r2SCAN+rVV10 predicts that the reaction In-O + H2O → In-OH + H-O of one molecule with one In-O bond in InGaZnO4 glass (at one 2.27 Å bond picked as typical, with the attacked In bonded to 6 O, and the leaving O to 2 Ga, 1 Zn and 1 In at angles of 95°, 96° and 96° to the bond, at the transition state) (remark: a learned potential made the glass; other bonds change too; the attacked bond doesn't fully break; a higher saddle may lie on the way) has a net atomic charge on the attacked In (Bader) of 1.96 e, a Bader charge on the leaving O atom of -1.29 e, a QTAIM charge of the molecule's O atom of -1.33 e and a partial charge (Bader) on the transferred H of 0.62 e.